Simulation summary

According to DFT (r2SCAN), Cs3Rb(O2)4 [I-42m] has an energy of formation of -0.9 eV per atom.

At the r²SCAN (on a learned potential's structures, which DFT didn't relax again where its forces were small, with any size correction from that potential's own relaxations) level, PdSnF6 [R-3, no. 148] (remark: here with no correction for the supercell's size) shows a migration barrier for F by vacancies in all three directions of 1.441 eV.

According to DFT (r2SCAN), the (111) surface plane of YWN2 [Pnma, no. 62] has a surface energy of 2.1 J/m².

According to r²SCAN+rVV10, the (1-10) surface plane of CdC2O2N2H6I2 [P-1, no. 2] has a surface energy of 0.2 J/m².

According to DFT (r2SCAN), the (1-10) surface plane of Bi4Cu4W7O29(SO3) [P1, no. 1] (remark: perhaps lowered by a distortion) has a surface energy of 0.5 J/m².

At the DFT (r2SCAN) level, Ni7Pd [Fm-3m, no. 225] shows a volume of 11 Å³ per atom.

At the DFT (r2SCAN) level, Y32Si45 [Cmm2, no. 35] (NSP calculation) shows a volume of 20 Å³ per atom.

According to DFT (r2SCAN), the (10-10) surface plane of ε-Fe3Ge has a surface energy of 1.5 J/m².

According to hybrid DFT (HSE06), Ga4Se3 [Pnnm] has a computed least direct gap of 1.09 eV and a computed band gap with spin-orbit coupling of 1.08 eV.

According to r²SCAN+rVV10, Hf2ZrIrN [Cmcm, no. 63] has an energy of formation of -1.3 eV per atom.

According to DFT (r2SCAN), LiSr2Ge2 [P4/mbm, no. 127] has an energy of formation of -0.5 eV per atom.

At the DFT (r2SCAN) level, WAs2 [C2/m] shows a volume of 17 Å³ per atom.